Q: What does r2SCAN meta-GGA give for HfAuZn intermetallic [#187]?
A: The plasma frequency is 5.63 eV, the rms electron group velocity at E_F is 5.96 ×10⁵ m/s, the electrical resistivity times electron MFP is 9.71 ×10⁻¹⁶ Ω m², the ħω_p,min is 4.21 eV, the largest principal plasma frequency is 7.71 eV and the resistivity × MFP along the best axis is 5.07 ×10⁻¹⁶ Ω m².

Task: estimate the r2SCAN meta-GGA result for CaY₂Zn₃ intermetallic [#123].
Answer: bulk elastic modulus 53 GPa

Task: estimate the r2SCAN meta-GGA result for Ca₂IrSn₈ intermetallic [#123].
Answer: plasma frequency 3.33 eV, rms electron group velocity at E_F 6.40 ×10⁵ m/s, electrical resistivity times electron MFP 30.6 ×10⁻¹⁶ Ω m², ħω_p,min 2.70 eV, largest principal plasma frequency 3.61 eV and resistivity × MFP along the best axis 26.5 ×10⁻¹⁶ Ω m²

Q: What does r2SCAN meta-GGA give for zirconium rhodium antimonide (Zr₂Rh₅Sb) [#55]?
A: The calculated E_gap is 0.00 eV.

Task: estimate the r2SCAN meta-GGA result for Ni₂PtZn₄ intermetallic [#139].
Answer: average Bader volume per Ni atom 13.5 Å³, average Bader volume per Pt atom 19.0 Å³ and average Bader volume per Zn atom 12.9 Å³

Q: What does r2SCAN+U give for barium plutonium zirconium oxide (Ba₃PuZr₂O₉) [#164]?
A: The energy above the hull (EAH) is 18 meV atom⁻¹ and the ρ is 6.96 g cm⁻³.

Task: estimate the r2SCAN+U result for ZnCoO(PO₄) [#2].
Answer: calculated E_gap 1.35 eV

Q: What does r2SCAN+rVV10 give for RbTlIn2I6 [R3]?
A: The barycentre of the filled part of the In 5s band referenced to the valence band edge E_v is -4.11 eV, the n(In 5p) per atom summed over filled states is 1.4, the n(I 5p) per atom summed over filled states is 5.3 and the barycentre of the filled part of the I 5p band referenced to the valence band edge E_v is -2.17 eV.

Q: What does r2SCAN+U+rVV10 shifted to the HSE06 gap give for ordered VBr₂.₅Cl₀.₅ [#1]?
A: The n(0) is 2.06, the electronic contribution to the dielectric constant is 4.23, the n at 589 nm is 2.17, the Δn(λ → ∞) is 0.191, the birefringence at 589 nm is 0.258 and the direct absorption onset at α = 1 μm⁻¹ is 2.71 eV.

Q: What does GW (G0W0@r2SCAN) give for YGaTeO6 [P-31c]?
A: The calculated E_gap is 6.09 eV.

Q: What does r2SCAN meta-GGA give for magnesium platinum germanide (Mg₂Pt₅Ge) [#55]?
A: The hyperbolic bandwidth is 0.00 eV and the average interband ε₂ between 800 and 2500 nm is 45.

Task: estimate the r2SCAN+U+rVV10 result for manganese fluoride (MnF₄) [#14].
Answer: NN Mn–F separation 1.70 Å

Task: estimate the r2SCAN meta-GGA result for lanthanum platinum germanide (La₂Pt₆Ge) [#12].
Answer: 5d-projected local density of states at the Fermi level per eV per lanthanum atom 0.29, 4f-projected local density of states at the Fermi level per eV per lanthanum atom 0.043, 5d-projected local density of states at the Fermi level per eV per platinum atom 0.24, 4s-projected local density of states at the Fermi level per eV per germanium atom 0.10 and 4p-projected local density of states at the Fermi level per eV per germanium atom 0.36

Q: What does r2SCAN meta-GGA give for Sc₆MnGa₂ intermetallic [#189]?
A: The mean atomic volume is 21.1 Å^3/atom.

Q: What does r2SCAN meta-GGA give for molybdenum platinum silicide (MoPt₃Si₄) [#62]?
A: The imaginary part of the interband dielectric function at 3 eV is 16 and the imaginary part of the interband dielectric function at 5 eV is 14.

Task: estimate the r2SCAN+rVV10 result for magnesium bismuth bromide (Mg₂BiBr) [#63].
Answer: hole eff. mass (a direction) 0.098 mₑ, m*_h,∥c 0.89 mₑ and m_h* along b 12 mₑ